With r²SCAN+rVV10, we obtain for the NaF(110)/NiAl(110) interface (remark: this method failed a lab check: a work of adhesion's change between two substrates) a work of separation of 0.71 J/m², a work of adhesion (at most twice the metal's surface energy) of 0.71 J/m² and a contact angle of 130 degrees.
Calculations on the hexagonal Ti(10$\bar{1}$1)/cubic TiCoSb(110) interface with r²SCAN+rVV10 (remark: this method failed a lab check: work of separation) yield a work of separation of 3.52 J/m².
With r²SCAN+rVV10, we obtain for the hexagonal PdTe(10$\bar{1}$0)/L21 Co$_2$FeAl(110) interface a work of separation of 2.31 J/m², a shortest distance across of 2.42 Å and a contact potential of 0.13 eV.
With r²SCAN+rVV10, we obtain for the fcc Pd(111)/hexagonal BN(0001) interface (remark: this method failed a lab check: work of separation) a work of separation of 0.65 J/m².